Calculated properties

## La4ScZn (P4/mmm)
r2SCAN meta-GGA results
distance between the nearest lanthanum and zinc atoms: 3.22 Å
distance between the nearest lanthanum and scandium atoms: 3.55 Å

## CaCu2P2 (P4/nmm, tetragonal)
r2SCAN meta-GGA results
ε2^inter(3 eV): 12
ε2^inter(5 eV): 9.0

## K2Pd(OH)6 (R-3, rhombohedral)
r2SCAN meta-GGA results
electric field gradient Vzz at K: -0.75 ×10²¹ V/m²
potassium electric field gradient (EFG) asymmetry parameter: 0.00
size of the K NMR quadrupolar coupling CQ: 1.09 MHz
highest K NQR frequency: 0.547 MHz
electric field gradient Vzz at O: -14.0 ×10²¹ V/m²
oxygen electric field gradient (EFG) asymmetry parameter: 0.57

## Ba3AlSb3 (Cmce, orthorhombic)
r2SCAN+rVV10 results
Ba 5p electron count per atom (filled states): 6.0
Ba 5p-band center vs. VBM (occupied states): -13.47 eV
Al 3p electron count per atom (filled states): 2.1
Sb 5s electron count per atom (filled states): 1.7
Sb 5s-band center vs. VBM (occupied states): -8.34 eV
Sb 5p electron count per atom (filled states): 4.5

## Ba3GaS4Br (Pnma, orthorhombic)
r2SCAN+rVV10 results
c-axis hole mass mh,c: 1.3 mₑ
b-axis hole effective mass: 1.7 mₑ
effective mass of holes in the a direction: 3.2 mₑ

## C7H7N2O8Pr (P-1, triclinic)
r2SCAN+rVV10 shifted to the HSE06 gap results
remark: 4f levels left out
direct absorption onset at α = 1 μm⁻¹: 4.52 eV
calculated excess of the optical onset over the energy gap: 0.10 eV
direct absorption onset at α = 10 μm⁻¹: 5.11 eV
direct absorption coefficient at 589 nm: 0.00 per μm
theoretical maximum power conversion efficiency of a 0.5 μm thick solar cell from direct absorption: 0.0 %

## ScTiSe3 (C2/m, monoclinic)
r2SCAN meta-GGA results
volume per atom: 22.7 A^3/atom

## Cs2Pt3S4 (Fmmm, orthorhombic)
r2SCAN+rVV10 results
splitting of the top two valence bands: 0.32 eV

## W2CrFe3 (R-3m, rhombohedral)
r2SCAN meta-GGA results
highest spin moment in any atom-centred sphere: 2.24 μ_B

## TiRhPtAl (I-4m2)
r2SCAN meta-GGA results
remark: metallic, and in good metals electrons carry most of the heat
Pugh's ratio B/G: 2.46
speed of longitudinal sound waves: 5.56 km s⁻¹
shear-wave speed cs: 2.86 km s⁻¹
average sound velocity: 3.20 km s⁻¹
Debye temperature (ΘD): 391 K
amorphous limit of the lattice thermal conductivity: 1.1 W/(m·K)

## Ba2LaBiO6 (R-3, rhombohedral)
r2SCAN meta-GGA results
mean Bader basin volume V_Bader of Ba: 24.4 Å3
mean Bader basin volume V_Bader of La: 17.8 Å3
mean Bader basin volume V_Bader of Bi: 12.4 Å3
mean Bader basin volume V_Bader of O: 15.3 Å3

## Sr2FeVO6 (P4/mmm, tetragonal)
HSE06 hybrid DFT results
calculated bandgap energy: 0.00 eV